monoclinic Ga2Al2As3Sb in Pm; HSE06; calculated band gap 1.35 eV
In2SbAsSe3Te3, isolated sheet; PBEsol; mean distance to the nearest neighbour 2.721 Å; height between the outermost atoms 6.870 Å; lattice constant a 4.087 Å; lattice constant b 7.023 Å; mean distance from the In site to its 4 nearest neighbours 2.806 Å